PdSn2S2 (space group R-3) by r2SCAN+rVV10 → density 5.68 g/cm³, cohesive energy 3.93 eV/atom, states at Fermi level 0.139 per eV per atom
Tl2In2Te3 (space group R-3m), no spin by r2SCAN+rVV10 → density 6.77 g/cm³, cohesive energy 2.86 eV/atom, states at Fermi level 0.049 per eV per atom
Bi₂Sm₂Si₃O₁₂ (space group I2₁3) by r2SCAN → density 6.20 g/cm³, energy above competing phases 27 meV/atom
MnZnF₄ (space group P4̄m2) by r2SCAN+U → density 4.74 g/cm³
germanium telluride (space group I4mm) by optB86b-vdW → density 6.16 g/cm³, energy above competing phases 8 meV/atom; vs lab value: GeTe (rhombohedral, low-temperature, R3m): density = 6.2 g/cm³ (experimental density)
ScBa₂HO₃ (space group I4mm) by r2SCAN+rVV10 → density 5.29 g/cm³, energy above competing phases 11 meV/atom, cohesive energy 5.65 eV/atom
AcK₂ClF₄ (space group P4/mmm) by r2SCAN+rVV10 → density 4.25 g/cm³, energy above competing phases 28 meV/atom, cohesive energy 4.93 eV/atom
CuSc₂ (space group I4/mcm) by r2SCAN → density 4.23 g/cm³, energy above competing phases 86 meV/atom, cohesive energy 4.10 eV/atom, states at Fermi level 0.81 per eV per atom